CaYCuSTe$_2$ (Cmcm), Cl incorporated on the Te sublattice ($\mathrm{Cl_{Te}}$), 1 in 12 / HSE06 hybrid DFT / calculated largest gap near E$_F$ 1.178 eV / calculated occupied-unoccupied gap 0.000 eV
NaRhS$_2$ (R$\bar{3}$m) / HSE06 hybrid DFT / calculated largest gap near E$_F$ 2.082 eV / calculated occupied-unoccupied gap 2.082 eV
Sr$_3$Sn$_{12}$PSe$_{14}$ (C2) / DFT-LDA / calculated largest gap near E$_F$ 0.217 eV / calculated occupied-unoccupied gap 0.000 eV
SnSi10C (Pm), neutral Si vacancy (site 7 of 10), 48-atom cell / SOGGA11-X (remark: doubtful) / calculated largest gap near E$_F$ 1.290 eV / calculated occupied-unoccupied gap 1.290 eV / total spin moment per cell 2 μB / maximum local spin moment 0.170 μB
CaAgAsO$_4$ (I$\bar{4}$), neutral F at an interstitial site ($\mathrm{F_{i}}$), 28-atom cell / GW (G₀W₀@r2SCAN) (remark: doubtful) / calculated largest gap near E$_F$ 2.370 eV
Cd$_6$HgTe$_7$ (R3m), neutral Cd vacancy ($\mathrm{V_{Cd}}$) (site 5 of 6), 42-atom cell / vdW-DF-cx / calculated largest gap near E$_F$ 0.315 eV / calculated occupied-unoccupied gap 0.000 eV
IGZO (R3m), H incorporated on the Ga sublattice ($\mathrm{H_{Ga}}$), 1 in 4 / vdW-DF2 / calculated largest gap near E$_F$ 1.414 eV / calculated occupied-unoccupied gap 0.000 eV; vs experiment: undoped InGaZnO4 (phase not stated): band gap 3.4 eV
platinum(II) sulfide (P4$_2$/m), Zn incorporated on the Pt sublattice ($\mathrm{Zn_{Pt}}$) (site 3 of 3), 1 in 16 / HSE06 hybrid DFT / calculated largest gap near E$_F$ 1.363 eV / calculated occupied-unoccupied gap 1.363 eV; vs experiment: undoped PtS (P42/mmc): optical gap 0.8 eV (300 K, direct)
KSn$_2$Se$_4$ (P1), Te incorporated on the Se sublattice ($\mathrm{Te_{Se}}$) (site 2 of 5), 1 in 16 / HSE06 hybrid DFT / calculated largest gap near E$_F$ 1.939 eV / calculated occupied-unoccupied gap 1.939 eV
InAl$_2$BP$_4$ (C2), Ga incorporated on the B sublattice ($\mathrm{Ga_{B}}$), 1 in 6 / mTASK / calculated largest gap near E$_F$ 1.547 eV / calculated occupied-unoccupied gap 1.547 eV
Cd$_2$OSe (I$\bar{4}$2d) / r2SCAN meta-GGA / calculated largest gap near E$_F$ 0.291 eV / calculated occupied-unoccupied gap 0.291 eV
Ag$_2$CdSiSeTe$_3$ (Cm) / DFT (PBEsol) / calculated largest gap near E$_F$ 0.244 eV / calculated occupied-unoccupied gap 0.244 eV
InGa3Se4 (Pmm2), neutral Se vacancy (site 1 of 4), 32-atom cell / HSEsol / calculated largest gap near E$_F$ 0.998 eV / calculated occupied-unoccupied gap 0.998 eV
CN (Pnnm), Co incorporated on the C sublattice ($\mathrm{Co_{C}}$), 1 in 16 / DD-RSH-CAM / calculated largest gap near E$_F$ 3.096 eV / calculated occupied-unoccupied gap 3.096 eV / total spin moment per cell 1 μB / maximum local spin moment 0.711 μB
calcium tungstate (C2/c), Zr incorporated on the Ca sublattice ($\mathrm{Zr_{Ca}}$), 1 in 4 / HSE06 hybrid DFT (remark: doubtful: the moment doesn't fit the electron count, so bands are partly filled on this k-mesh) / calculated largest gap near E$_F$ 3.073 eV / calculated occupied-unoccupied gap 0.000 eV / total spin moment per cell 1.5 μB / maximum local spin moment 0.773 μB
CsMg$_4$Bi$_3$ (P4/mmm) / r2SCAN meta-GGA / calculated largest gap near E$_F$ 1.007 eV / calculated occupied-unoccupied gap 1.007 eV